Simulation summary

Q: What does r²SCAN give for a (2 0 1)-oriented Pt2SnO6 surface (C2/m, #12)?
A: The γ_surf is 0.9 J/m2.

Q: What does AMSET without the carriers' screening of phonons (r2SCAN's bands fitted to HSE06's, with spin-orbit coupling) give for SrLa2C6 (P21/c, #14) (temperature: 900, bands: hse06, carriers: electrons, doping: 19)?
A: The AMSET-calculated electron mobility μ_e at 900 K is 6 cm² V⁻¹ s⁻¹, the AMSET-calculated n-type mobility at 900 K along the axis with the second-highest mobility is 4 cm² V⁻¹ s⁻¹, the fraction of electron scattering due to polar phonons in the pure crystal at 900 K is 94 %, the intrinsic electron–polar-phonon scattering rate at 900 K is 370.7 per ps, the electron mobility at n = 10¹⁹ cm⁻³ and 900 K (AMSET) is 6 cm² V⁻¹ s⁻¹ and the σ (AMSET, n_e = 10¹⁹ cm⁻³, T = 900 K) is 10 S/cm.

Q: What does r²SCAN give for the (001) surface of Zr2MoN2 (P4/nmm)?
A: The γ_surf is 1.5 J/m2.

Q: What does r²SCAN give for CaLu3AlSiO9 (P21/c, #14)?
A: The shear modulus G is 70.7 GPa and the E is 181 GPa.